Compound	Case	Theory	Remark	Quadrupole coupling C_Q of ¹¹⁵In [MHz]
amorphous InGaZnO4 quenched at 270 K/ps	In atom (bonded to 6 O at 2.02 to 2.37 Å), sample 3, generated by quenching, no defect introduced	r2SCAN with semicore states	such values missed their lab check, which had only other elements; a learned potential made the glass	-243